e + CF2I2 → I + CF2I+ + 2e (dissociative ionization, gas phase) was studied in r²SCAN-D4//ωB97X-D3(BJ), where its minimum energy thermochemically required for the reaction at 0 K equals 10.04 eV.
Within B2GP-PLYP-D3(BJ)//ωB97X-D3(BJ), the gas-phase ion-pair formation e⁻ + GaMe(dmae) → Ga(dmae)⁺ + CH3⁻ + e⁻ (dmae: 2-dimethylaminoethoxo) (remark: not checked against measurements) is found to have a minimum energy thermochemically required for the reaction at 0 K of 8.55 eV.
the reaction MoF5Cl(g) + e⁻ → MoF5(g) + Cl⁻(g) was studied in ωB97M-V//ωB97X-D3(BJ) (remark: not checked against measurements), where its minimum energy thermochemically required for the reaction at 0 K equals -1.77 eV.
the process e⁻ + CH2FCF3 → CF3⁻ + CH2F (DEA, gas phase) (parent molecule: 1,1,1,2-tetrafluoroethane) was studied in ωB97M-V//ωB97X-D3(BJ) (remark: not checked against measurements), where its minimum energy thermochemically required for the reaction at 0 K equals 2.36 eV.
Within B2GP-PLYP-D3(BJ)//ωB97X-D3(BJ), the reaction CH2FCF2(g) + e⁻ → CH2FCF(g) + F⁻(g) (parent molecule: 1,1,2-trifluoroethyl radical) (remark: not checked against measurements) is found to have a minimum energy thermochemically required for the reaction at 0 K of 1.28 eV.
Within PBE0-D3(BJ)//ωB97X-D3(BJ), the gas-phase dissociative electron attachment e⁻ + MeNH2 → CH3 + NH2⁻ (parent molecule: methylamine) (remark: not checked against measurements) is found to have a minimum energy thermochemically required for the reaction at 0 K of 2.96 eV.
Within B2GP-PLYP-D3(BJ)//ωB97X-D3(BJ), electron-impact cracking of MoBr(CO)2 gas to MoBr(CO)⁺ + CO + 2e⁻ (remark: not checked against measurements; a ground state's spin is unsure) is found to have a minimum energy thermochemically required for the reaction at 0 K of 9.36 eV.
the gas-phase dissociative electron attachment e⁻ + SiMe3(OH) → SiMe3⁻ + OH was studied in ωB97M-V//ωB97X-D3(BJ) (remark: not checked against measurements), where its minimum energy thermochemically required for the reaction at 0 K equals 4.73 eV.
the gas-phase dissociative electron attachment e⁻ + CNMe → CN + CH3⁻ (parent molecule: methyl isocyanide) was studied in B2GP-PLYP-D3(BJ)//ωB97X-D3(BJ) (remark: not checked against measurements), where its minimum energy thermochemically required for the reaction at 0 K equals 4.36 eV.
the gas-phase dissociative ionization e⁻ + Rh(PMe3) → Rh⁺ + PMe3 + 2 e⁻ was studied in CCSD(T)//ωB97X-D3(BJ) (remark: not checked against measurements; a large triples correction; an atom's spin-orbit lowering may be too small), where its minimum energy thermochemically required for the reaction at 0 K equals 9.70 eV.
Within ωB97M-V//ωB97X-D3(BJ), the reaction IrCl(OH)(g) + e⁻ → Ir(OH)(g) + Cl⁻(g) (remark: not checked against measurements) is found to have a minimum energy thermochemically required for the reaction at 0 K of 0.44 eV.
the reaction CrOCl2(g) + e⁻ → CrOCl(g) + Cl⁻(g) was studied in CCSD(T)//ωB97X-D3(BJ) (remark: not checked against measurements; some of this molecule's thresholds have a large triples correction), where its minimum energy thermochemically required for the reaction at 0 K equals 0.22 eV.
dissociative electron attachment to gas-phase SiHClBrI yielding SiHClBr⁻ + I was studied in r²SCAN-D4//ωB97X-D3(BJ) (remark: not checked against measurements), where its minimum energy thermochemically required for the reaction at 0 K equals 0.74 eV.
electron-impact ion-pair formation from gas-phase GeH(OH)2 yielding GeH(OH)⁺ and OH⁻ was studied in CCSD(T)//ωB97X-D3(BJ) (remark: not checked against measurements), where its minimum energy thermochemically required for the reaction at 0 K equals 10.07 eV.
the gas-phase ion-pair formation e⁻ + Se(OH)(OMe) → Se(OMe)⁺ + OH⁻ + e⁻ was studied in r²SCAN-D4//ωB97X-D3(BJ) (remark: not checked against measurements), where its minimum energy thermochemically required for the reaction at 0 K equals 9.82 eV.
dissociative electron attachment to gas-phase CHFBr yielding CFBr⁻ + H was studied in CCSD(T)//ωB97X-D3(BJ) (remark: not checked against measurements), where its minimum energy thermochemically required for the reaction at 0 K equals 1.93 eV.
Within ωB97M-V//ωB97X-D3(BJ), electron-impact ion-pair formation from gas-phase SiF(OH) yielding SiF⁺ and OH⁻ (remark: not checked against measurements) is found to have a minimum energy thermochemically required for the reaction at 0 K of 11.02 eV.
the gas-phase dissociative electron attachment e⁻ + HiPr-fmd → (CH3)2CHNCHNH + iPr⁻ (parent molecule: N,N'-diisopropylformamidine) was studied in ωB97M-V//ωB97X-D3(BJ) (remark: not checked against measurements), where its minimum energy thermochemically required for the reaction at 0 K equals 3.73 eV.
Within r²SCAN-D4//ωB97X-D3(BJ), the gas-phase dissociative ionization e⁻ + Si(O)Me → SiMe⁺ + O + 2 e⁻ (remark: not checked against measurements) is found to have a minimum energy thermochemically required for the reaction at 0 K of 13.49 eV.
the gas-phase dissociative ionization e⁻ + FeOCl → FeO⁺ + Cl + 2 e⁻ was studied in CCSD(T)//ωB97X-D3(BJ) (remark: not checked against measurements; some of this molecule's thresholds have a large triples correction; a ground state's spin is unsure), where its minimum energy thermochemically required for the reaction at 0 K equals 12.65 eV.
Within CCSD(T)//ωB97X-D3(BJ), the gas-phase dissociative ionization e⁻ + LuOCl → LuO + Cl⁺ + 2 e⁻ (remark: not checked against measurements) is found to have a minimum energy thermochemically required for the reaction at 0 K of 17.30 eV.
the gas-phase dissociative electron attachment e⁻ + Mo(OMe)3 → Mo(OMe)2 + OCH3⁻ was studied in PBE0-D3(BJ)//ωB97X-D3(BJ) (remark: not checked against measurements; a ground state's spin is unsure), where its minimum energy thermochemically required for the reaction at 0 K equals 2.74 eV.
the gas-phase dissociative ionization e⁻ + GaMe(OtBu) → Ga(OtBu)⁺ + CH3 + 2 e⁻ was studied in ωB97M-V//ωB97X-D3(BJ) (remark: not checked against measurements), where its minimum energy thermochemically required for the reaction at 0 K equals 9.64 eV.
Within PBE0-D3(BJ)//ωB97X-D3(BJ), the gas-phase ion-pair formation e⁻ + MoO2(NMe2) → MoO2⁻ + NMe2⁺ + e⁻ (remark: not checked against measurements; a ground state's spin is unsure; the ion is taken intact, though it has a lower isomer) is found to have a minimum energy thermochemically required for the reaction at 0 K of 10.42 eV.
Within r²SCAN-D4//ωB97X-D3(BJ), the gas-phase dissociative ionization e⁻ + MoCp(OMe) → MoCp⁺ + OCH3 + 2 e⁻ (remark: not checked against measurements) is found to have a minimum energy thermochemically required for the reaction at 0 K of 10.63 eV.
Within B2GP-PLYP-D3(BJ)//ωB97X-D3(BJ), e + MoF3(NH2) → F + MoF2(NH2)+ + 2e (dissociative ionization, gas phase) (remark: not checked against measurements) is found to have a minimum energy thermochemically required for the reaction at 0 K of 12.97 eV.
Within B2GP-PLYP-D3(BJ)//ωB97X-D3(BJ), the gas-phase ion-pair formation e⁻ + InH2(NMe2) → InH(NMe2)⁺ + H⁻ + e⁻ (remark: not checked against measurements) is found to have a minimum energy thermochemically required for the reaction at 0 K of 8.88 eV.
Within PBE0-D3(BJ)//ωB97X-D3(BJ), electron-impact cracking of C5F10O gas to (CF3)2CFCO⁺ + CF3 + 2e⁻ (parent molecule: perfluoro(3-methyl-2-butanone)) is found to have a minimum energy thermochemically required for the reaction at 0 K of 11.81 eV.
Within ωB97M-V//ωB97X-D3(BJ), the gas-phase dissociative ionization e⁻ + GaMeCl → GaMe⁺ + Cl + 2 e⁻ (remark: not checked against measurements) is found to have a minimum energy thermochemically required for the reaction at 0 K of 10.70 eV.
Within B2GP-PLYP-D3(BJ)//ωB97X-D3(BJ), the gas-phase dissociative electron attachment e⁻ + AsO2(OH) → AsO(OH) + O⁻ (remark: not checked against measurements) is found to have a minimum energy thermochemically required for the reaction at 0 K of 1.43 eV.
Within r²SCAN-D4//ωB97X-D3(BJ), dissociative electron attachment to gas-phase AsH2(CF3) yielding AsH(CF3)⁻ + H (remark: not checked against measurements) is found to have a minimum energy thermochemically required for the reaction at 0 K of 1.21 eV.
Within B2GP-PLYP-D3(BJ)//ωB97X-D3(BJ), e + AsBr3 → Br + AsBr2+ + 2e (dissociative ionization, gas phase) (remark: not checked against measurements) is found to have a minimum energy thermochemically required for the reaction at 0 K of 10.87 eV.